r2SCAN+rVV10 gives an Ir atom (bonded to 9 C) of intact adsorbed (1,5-cyclooctadiene)(ethylcyclopentadienyl)iridium on Ir(111), with a quarter layer of O in fcc hollows (2×2) (coverage 0.98 per nm²) a shortest Ir–C bond length of 2.11 Å, a longest Ir–C bond length of 2.37 Å and a vertical offset Δz from the highest non-H atom of the pre-adsorption surface of 2.9 Å.